Simulation summary

Crystal	Space group	Case	Functional	Remark	Result
PtAl	P213	interstitial Al	r2SCAN meta-GGA	this method missed its lab check on diffusion in compounds; its lowest form is Al on Pt's site plus Pt interstitial	migration energy 0.57 eV; activation enthalpy of diffusion, ΔH_f + ΔH_m, at stoichiometry and 300 °C 5.25 eV; activation energy for migration, measured from the lowest-lying metastable configuration on the path 0.02 eV
Si vacancy on the Si-terminated C54-TiSi2(111) surface	-	ideal cut, with a the shortest axis and c the longest	DFT (PBEsol)	not checked against measurements; another, rearranged cut of this plane is lower	E_f,eff (300 °C, stoichiometric bulk reference) 0.55 eV
wurtzite GaN with Sc on 33.3% of the cation sites	-	(0001) film at -1% biaxial strain, one quasi-random Ga32Sc16N48 cell	r2SCAN+rVV10	-	average Born effective charge of Ga perpendicular to the c axis 2.70 e; average Born effective charge of Ga along the c axis 2.80 e; average Born effective charge of Sc perpendicular to the c axis 3.05 e; average Born effective charge of Sc along the c axis 3.25 e; average Born effective charge of N perpendicular to the c axis -2.81 e; average Born effective charge of N along the c axis -2.95 e
clean (110)-oriented InP surface	-	C atom (bonded to 3 H and O) of intact adsorbed MeOH, surface concentration Γ = 0.68 nm⁻²	PBEsol ΔSCF on r2SCAN+rVV10 geometries	its lab check passed, but had no case like this	C 1s binding energy (referenced to the vacuum level of the adsorbate-free surface, calibrated to one measured line) 291.54 eV
interstitial F in amorphous In-Ga-Zn oxide (In:Ga:Zn = 3:2:1)	-	at a site where it rests at charge -1 as a fluoride ion, with F bonded to Zn at 2.00 Å, In at 2.26 Å, Zn at 2.40 Å, Fermi level at the conduction band minimum, against ½F2	r2SCAN meta-GGA	a learned potential made the glass; not checked against measurements; one site in one model	energy of formation for charge state -1 -2.90 eV
an O vacancy near the interface of amorphous SiO2 on amorphous InGaZnO4 (model 2)	-	1.2 Å into the amorphous InGaZnO4 from interface 1, total charge +1, reaction: H in the O vacancy → the vacancy + H on a nearby anion	HSE06 hybrid DFT	one path at one site in one model; the products have a lower arrangement; not checked against measurements	back-reaction barrier, E_b,rev 0.71 eV; reaction energy ΔE_r (E_FS − E_IS) 0.62 eV
the gas-phase dissociation PtOF2 → PtF2 + O	-	-	PBE0-D3(BJ)//ωB97X-D3(BJ)	not checked against measurements	BDE at 0 K 2.48 eV
bixbyite In2O3	Ia-3	Ti on In's site, C2-symmetric In site, charge +1, no free-carrier scattering, 1e20 defects/cm³, 300 K, relaxation-time approximation	HSE06 (partly with r2SCAN force constants) + T-matrix and Boltzmann transport	the same calculation in r2SCAN missed its lab check on dopants that give free carriers; the defect's scattering is probably a little low	phonon frequency at 50% cumulative lattice thermal conductivity 1.5 THz; phonon MFP at 50% thermal conductivity accumulation 120 nm
gaseous Al(C9H22N3Si)(Me)2 (C9H22N3Si has SMILES [CH2-][Si](C)(C)C1N(C)CN(C)CN1C)	-	from the crystal with space group P21/c, 4 formula units per primitive cell	rev-vdW-DF2	-	dipole moment 4.11 D; d_avg(Al–C) 1.994 Å; d_avg(Al–N) 2.089 Å
isolated Pt atom on H–Si(111) with one H bonded to every outermost Si atom	-	-	DFT (PBEsol)	the same calculation in r2SCAN+rVV10 missed its lab check on metal adatoms; it lies within the top layers, so is no ordinary adatom	adatom adsorption energy, E_ads = E(slab+atom) − E(slab) − E(atom) -5.520 eV
rhombohedral GaInZnO4	R3m, #160	Na atom occupying a Zn lattice site, ordered structure, charge state -1, phonon-carrier scattering neglected, defect concentration 1×10²⁰ cm⁻³, directionally averaged	r2SCAN + T-matrix and Boltzmann transport	this method missed its lab check on dopants that give free carriers; the defect's scattering is probably a little low; the change in the bonds probably reaches beyond the atoms calculated; the real, disordered material conducts heat much less well	lattice thermal conductivity at room temperature with defect scattering from force-constant changes only 22.4 W m-1 K-1
wurtzite AlN with Li on 4.17% of the cation sites and P on 4.17% of the cation sites	-	stress-free, one quasi-random Al44Li2P2N48 cell	HSE06 hybrid DFT	-	longitudinal sound velocity v_33^D 10.92 km/s
interstitial H in amorphous In-Zn oxide (In:Zn = 1:5)	-	150-atom sample no. 5, Fermi level at the conduction band minimum, against ½H2	r2SCAN meta-GGA	a learned potential made the glass; the activation energy is too high, to judge by measurements	E_f + E_m (lowest formation energy, long-range migration barrier), q = +1 0.00 eV
monoclinic HfO2	P21/c, #14	Te atom occupying an O lattice site, on O bonded to 3 Hf at 2.08 Å on average, magnetization 0 μB per cell at charge +2 and 1 μB per cell at charge +1	r2SCAN meta-GGA	it has rearranged away from the named sites; one charge is never the lowest (negative U); the host also self-traps holes; such energies were too low in their lab check	vertical photoluminescence energy for hole capture at charge +1 0.80 eV; vertical optical ionization energy, hole to the valence band, initial charge state +2 3.92 eV
dissociation of gaseous MoCl4(NH2)⁺ into MoCl3(NH2) and Cl⁺	-	-	ωB97M-V//ωB97X-D3(BJ)	not checked against measurements	energy of dissociation at 0 K 6.12 eV
bare Ru(0001) slab	-	reaction [CHO2]* + HfCl4 → Cl* + [CHO2]HfCl3* at a full inhibitor layer of HCOOH (bound by HCOOH → CHO2* + ½ H2; 7.6 per nm²), less one molecule per cell,, 1.57 nm² supercell	optB88-vdW//r2SCAN+rVV10	not checked against measurements	energy of the transition state with respect to the separated reactants -1.51 eV; activation barrier from the adsorbed state 0.29 eV; ΔE_rxn (separated reactants → adsorbed products) -1.51 eV
bare W(110) slab	-	pentakis(dimethylamido)tantalum adsorbed, 1.13 nm² supercell	r2SCAN+rVV10	the adsorbed molecule has a nearly broken bond	molecular adsorption energy, E(surface + molecule) − E(surface) − E(molecule) -2.64 eV
gaseous Mg(EtCp)2	-	name: bis(ethylcyclopentadienyl)magnesium	binary-encounter-Bethe (BEB) theory on Hartree-Fock orbitals with an ωB97M-V threshold	not checked against measurements	ionization rate constant K_iz for Maxwellian electrons at T_e = 2 eV 1.6e-15 m³/s; ionization rate constant K_iz for Maxwellian electrons at T_e = 3 eV 9.9e-15 m³/s; ionization rate constant K_iz for Maxwellian electrons at T_e = 5 eV 5.3e-14 m³/s; ionization rate constant K_iz for Maxwellian electrons at T_e = 10 eV 2.5e-13 m³/s
a free-standing (100) film of 6 cation layers cut from θ (C2/m) Al2O3	-	indexed on a 11.8 × 2.9 × 5.6 Å cell, 2×1 cell, with 2 NH3 taken up on each face per 33 Å² cell	r2SCAN+rVV10	not checked against measurements	out-of-plane distance between metal-ion layers 1 and 2, numbered from each free surface and averaged over the two 2.845 Å; out-of-plane distance between metal-ion layers 2 and 3, numbered from each free surface and averaged over the two 2.855 Å; out-of-plane distance between metal-ion layers 3 and 4, numbered from each free surface and averaged over the two 2.842 Å
gas-phase dissociation Ga(OiPr)2⁻ → Ga(OiPr) + OiPr⁻	-	-	ωB97M-V//ωB97X-D3(BJ)	not checked against measurements	energy of dissociation at 0 K 2.14 eV
orthorhombic Al4Pt4Ba3	Cmcm, #63	r2SCAN-optimized geometry with lattice parameters b < a < c	LAK	-	ballistic conductance per unit area across the (001) plane 0.283 ×10¹⁵ S/m²; ballistic conductance per unit area across the (100) plane 0.269 ×10¹⁵ S/m²; ballistic conductance per unit area across the (010) plane 0.218 ×10¹⁵ S/m²; ballistic conductance per unit area across the (110) plane 0.248 ×10¹⁵ S/m²; ballistic conductance per unit area across the (101) plane 0.283 ×10¹⁵ S/m²; ballistic conductance per unit area across the (011) plane 0.254 ×10¹⁵ S/m²
gaseous In(NEtMe)	-	name: (ethylmethylamido)indium	ωB97M-V//ωB97X-D3(BJ)	not checked against measurements	adiabatic electron affinity (AEA) 0.09 eV
a-WO3 surface (4.1 OH nm⁻²) representing the native oxide of tungsten	-	reaction Hf(OiPr)4 → Hf(OiPr)3* + OiPr* (Hf(OiPr)4 = tetraisopropoxohafnium), 1.46 nm² supercell	ωB97M-V//r2SCAN+rVV10	not checked against measurements; one patch of a glass that a learned potential made	ΔE_rxn (separated reactants → adsorbed products) -1.47 eV
anatase TiO2 with 2 Y for Ti and 2 interstitial Li in 8 formula units	-	lowest arrangement found, stress-free, space group P-1, the ideal anatase cell's axes a ≤ b	DFT-LDA	the same calculation in PBEsol on the r2SCAN+rVV10 structure missed its lab check; the anatase cell is partly reconstructed	ion-clamped dielectric constant in the a direction 5.97; ε^∞_bb 5.52; optical permittivity ε_∞ along c 5.39